Within DFT-PBEsol, In2AlGa3N6 (space group P31m) is found to have a hole conductivity effective mass (directional harmonic mean) of 0.381 m_e.